Compound	Symmetry	System	Theory	K$_{0}$ [GPa]	experiment
Y4Sc7ZrO16	Pm	-	r²SCAN	182	-
Hg2TaNbH2S4	P-6m2	-	r2SCAN+rVV10	47	-
LuSc2Ir3	Cmmm	no spin	r²SCAN	173	-
MgGaF3	R3m	-	r2SCAN+rVV10	70	-
Hg$_{2}$GaTe$_{3}$Br	P2$_{1}$	-	r2SCAN+rVV10	24	-
NaTiO(PO$_{4}$)	Pnma	-	r²SCAN	105	-
Fe$_{4}$CoRh	P3m1	-	r²SCAN	203	-
Li$_{4}$SiB$_{2}$	P-6m2	-	r²SCAN	33	-
zinc metasilicate	Pnma	-	r²SCAN	277	ZnSiO3 (clinopyroxene P21/c): bulk modulus = 68 GPa (high-pressure phase)
AgZn$_{2}$InTe$_{4}$	I-4	-	r2SCAN+rVV10	49	-
Ru$_{2}$ZrGe	Fm-3m	-	r2SCAN+rVV10	229	-
InN	F-43m	-	r2SCAN+rVV10	143	InN (wurtzite, P63mc): bulk modulus = 139 GPa (from measured elastic constants)
ZnBe$_{31}$O$_{32}$	I-4m2	-	r²SCAN	222	-
ScNb5C6	P-3m1	-	r²SCAN	284	-
Hf$_{2}$Ta$_{2}$N$_{3}$	I4/mmm	-	GGA-PBEsol	281	-
CaHf6TiCo6PtSb7As	R3m	-	r²SCAN	125	-